DFT results

At the r2SCAN0 level, ordered Cd0.2Hg0.8S [R3m] shows a calculated lowest direct band-gap energy E_dir of 1.529 eV.
According to MACE-MPA-0 (machine-learned potential), CuZr [Cm] ((100)-plane biaxial strain: +1.2%) has an energy relative to the unstrained structure of 1.221 meV per atom and an average in-plane normal stress (+ tensile, − compressive) of 0.948 GPa.
At the rev-vdW-DF2 level, RuAsSb [Pmn21] shows an atomic volume of 19.8 Å³ per atom.
According to rev-vdW-DF2, AlBP2 [P3m1] has a mass per unit volume of 2.733 g/cm^3, a mean nearest-neighbour (NN) spacing of 2.157 Å, a unit cell dimension a of 3.378 Å, a c lattice constant of 12.26 Å and a mean distance between the P site and its first-shell neighbors of 2.170 Å.
At the DFT-PBE level, InN2Y [R-3m] shows a m_e* of 0.17 m_0.
According to DFT-r2SCAN, ordered HfTa0.5Nb0.5N2 [P-6m2] (P-6m2 ordered phase, 20% dissimilar pairs) has a mass per unit volume of 12.90 g/cm^3, a mean nearest-neighbour (NN) spacing of 2.218 Å, a unit cell dimension a of 3.040 Å and a c lattice constant of 22.09 Å.
At the DFT-r2SCAN level, CrFe3O6 [R3] shows a magnetic moment of 0.20 μB per atom.
According to rev-vdW-DF2, Ge2SbScTe5 [P3m1] (+2% [1-100] uniaxial strain) has an atomic volume of 29.4 Å³ per atom.
At the DFT-PBE level, FeNi2Pt3 [Pmmm] ((001)-plane biaxial strain: +1.5%) shows an atomic volume of 13.9 Å³ per atom.
At the DFT-PBE level, a two-dimensional structure of ClPW shows a lowest zone-center optical phonon frequency (negative if imaginary) of 199.4 cm^-1.
At the rev-vdW-DF2 level, ordered WS0.25Se1.75 [P3m1] ((0001)-plane biaxial strain: +1.6%) shows a harmonic average of the effective mass of holes over crystal directions of 0.964 m_0, an energy relative to the unstrained structure of 7.083 meV per atom and an average in-plane normal stress (+ tensile, − compressive) of 3.498 GPa.
According to MACE-MPA-0 (machine-learned potential), IrRu2Co [P-6m2] has a Voigt–Reuss–Hill shear modulus of 174.0 GPa, an E_Hill of 441.9 GPa, a C11 of 598.2 GPa, a C12 of 213.9 GPa, a C13 of 178.6 GPa and a C33 of 545.9 GPa.